pristine AlN(101̄0), N atom (in C3H8N; bonded to 2 C, and to Al of the surface) of reacted Hf(NEtMe)4 (split into C9H24HfN3 (on Al and N) and C3H8N (on Al)), coverage = 0.59/nm2 by r2SCAN ΔSCF on r2SCAN+rVV10 geometries (remark: not checked against measurements; other products may be lower) -> N 1s core-electron binding energy (CEBE) relative to that of N with 2 C and one Hf as bonded neighbors in the free TEMAH molecule -0.02 eV, initial-state contribution to the N 1s core-level shift relative to N bonded to 2 C and Hf in gas-phase Hf(NEtMe)4 1.01 eV, final-state term ΔE_final of the N 1s binding-energy shift from N with 2 C and one Hf as nearest neighbours in Hf(NEtMe)4 vapour -1.03 eV
hydroxylated monoclinic HfO₂(001) surface (7.6 bridging OH/nm²), N atom (in C9H17N2Zr; bonded to 2 C and Zr, and to Hf of the surface; one of 2 alike) of the adsorbed product of the step O-H* + ZrCp(NMe2)3 → O-Zr(C5H5)(NMe2)2* + HNMe2, coverage = 0.95/nm2 by HSE06 ΔSCF on r2SCAN+rVV10 geometries (remark: not checked against measurements; the product may have lower forms) -> nitrogen 1s core-level binding-energy shift relative to gas-phase CpZr(NMe2)3 N bonded to 2 C and Zr, averaged over 3 atoms 0.03 eV
uncovered (110) face of tungsten, N atom (bonded to 2 C and Zr, and to W of the surface; one of 3 alike) of intact adsorbed Zr(NMe2)4, coverage = 0.88/nm2 by PBEsol ΔSCF on r2SCAN+rVV10 geometries (remark: not checked against measurements; at best metastable, as a reacted form is lower) -> N 1s XPS chemical shift vs. N bonded to 2 C and Zr in gas-phase Zr[N(CH3)2]4 (adsorbate-free surface work function added) 0.71 eV
Ge(100)-(2×1), with one H on each dimer atom, N atom (in C6H18N3Sn; bonded to 2 C and Sn; one of 3 alike) of the adsorbed product of the step Ge-H* + Sn(NMe2)4 → Ge-Sn(NMe2)3* + HNMe2, coverage 0.78 per nm² by HSE06 ΔSCF on r2SCAN+rVV10 geometries (remark: not checked against measurements; the product may have lower forms) -> N 1s BE shift vs. N bonded to 2 C and Sn in Sn(NMe2)4(g) -1.28 eV
bare TiN(100), N atom (in C4H12NSi; bonded to H, C and Si, and to Ti of the surface) of the adsorbed product of the step SiH2(NHtBu)2 → SiH2(NHtBu)* + NHtBu*, coverage 0.86 per nm² by RPBE ΔSCF on r2SCAN+rVV10 geometries (remark: not checked against measurements; the program warned about the relaxation's electronic state; the product may have lower forms; the hole is probably overscreened in this small cell) -> core-level N 1s binding-energy shift (relative to N bonded to H, C and Si in gaseous SiH2(NHtBu)2, after adding the adsorbate-free surface's work function) -1.14 eV
h-boron nitride (#194), boron-on-nitrogen antisite paired with an aluminum substitutional on boron (B_{N}–Al_{B}), at the measured lattice, charge -2, atom: N with 2 B at 1.41 Å and 1 Al at 1.77 Å, 1.8 Å from the defect by r2SCAN ΔSCF (remark: such values missed their lab check) -> N 1s BE shift vs. pristine crystal -2.79 eV, initial-state contribution to the N 1s core-level shift relative to the perfect crystal -2.69 eV, core-hole screening component of the nitrogen 1s XPS chemical shift vs. the defect-free crystal -0.10 eV
SiO₂/GaN (polar faces), N atom (bonded to 4 Ga at 1.91 to 1.99 Å; 2.1 Å from the defect's centre; 1.5 Å into the GaN from the interface at the Ga face (0001) of GaN) at a Ga dangling bond (backed by three N) with added O (charge -1; 0.2 Å into the GaN from the interface at the Ga face (0001) of GaN) in a stack by HSE06 ΔSCF (remark: atoms' shifts narrowly missed their lab check; one small model of the interface) -> N 1s CLS vs. the mean BE in the defect-free GaN interior -0.77 eV
orthorhombic Hf₀.₅Zr₀.₅O₂ sandwiched between two TiN(111) electrodes, N atom (bonded to 6 Ti at 2.13 to 2.17 Å; 3.0 Å from the defect's centre; 3.5 Å into the electrode from the electrode's outer plane that the polarization points towards) at O on N's site (3.5 Å into the electrode from the electrode's outer plane that the polarization points towards) in a stack by PBEsol ΔSCF on r2SCAN geometries (remark: atoms' shifts narrowly missed their lab check; one small model of the interface; the stack's own moments are left out) -> N 1s CLS vs. the same atom with the defect absent 0.05 eV, initial-state part of the defect-induced N 1s BE shift (same atom, with vs. without the defect) 0.04 eV, final-state contribution to the N 1s core-level shift relative to the same atom without the defect 0.01 eV